Calculated properties

Calculations on Ni3Sb2 (Ibam, orthorhombic) (-1% biaxial strain in the (001) plane) with DFT-LDA yield an average DOS within approximately ±0.2 eV of the Fermi level of 0.490 states/eV per atom.

With DFT-LDA, we obtain for HfTaS3Se (Cm) an average DOS within approximately ±0.2 eV of the Fermi level of 0.359 states/eV per atom.

With GGA-PBEsol, we obtain for Ta8In (I4/mmm) an average DOS within approximately ±0.2 eV of the Fermi level of 0.960 states/eV per atom.

Calculations on Hf6Al2O (P-3m1, trigonal) (on the lattice of Ti6Al2O) with r²SCAN yield an average DOS within approximately ±0.2 eV of the Fermi level of 0.748 states/eV per atom.

Calculations on ordered CaAuGa1.5Al0.5 (Cm, monoclinic) (at 4 GPa) with HLE17 yield an average DOS within approximately ±0.2 eV of the Fermi level of 0.313 states/eV per atom.

With r²SCAN, we obtain for Mg2Pd6B (Fm-3m, cubic) an average DOS within approximately ±0.2 eV of the Fermi level of 0.291 states/eV per atom.

With BLYP, we obtain for La2RhPt3Sn4 (P-4m2) an average DOS within approximately ±0.2 eV of the Fermi level of 0.681 states/eV per atom.

Calculations on L12-ordered Au3Cu (-1% biaxial strain in the (110) plane) with GGA-PBEsol (remark: doubtful) yield an average DOS within approximately ±0.2 eV of the Fermi level of 0.308 states/eV per atom and an average electron speed at the Fermi level of 8.445 10⁵ m/s.

With DFT-LDA, we obtain for SrIrRu (Imma) an average DOS within approximately ±0.2 eV of the Fermi level of 1.392 states/eV per atom.

Calculations on UCuSb2 (P4/nmm, tetragonal) with r²SCAN yield an average DOS within approximately ±0.2 eV of the Fermi level of 0.876 states/eV per atom, a spin polarization near the Fermi level of 81.80 % and a max. atomic spin moment ms of 2.461 Bohr magnetons.

With GGA-PBEsol, we obtain for LaScSb (I4/mmm) an average DOS within approximately ±0.2 eV of the Fermi level of 1.472 states/eV per atom.

With HSE, we obtain for Zr3NbAl2C2 (P3m1, trigonal) (+1% biaxial strain in the (0001) plane) an average DOS within approximately ±0.2 eV of the Fermi level of 0.236 states/eV per atom.

With MS-B86bl, we obtain for Sr2LaWO6 (C2/m) an average DOS within approximately ±0.2 eV of the Fermi level of 0.433 states/eV per atom.

With mBEEF, we obtain for ordered Sr2.5Ca0.5Cd2 (P4/mmm, tetragonal) an average DOS within approximately ±0.2 eV of the Fermi level of 0.798 states/eV per atom.

With GGA-PBEsol, we obtain for Ta4Pd (I4/m) (at 7.5 GPa) an average DOS within approximately ±0.2 eV of the Fermi level of 0.862 states/eV per atom.

Calculations on zirconium monoboride (Pnma, orthorhombic) (on the lattice of TiB) with MS-B86bl yield an average DOS within approximately ±0.2 eV of the Fermi level of 0.520 states/eV per atom.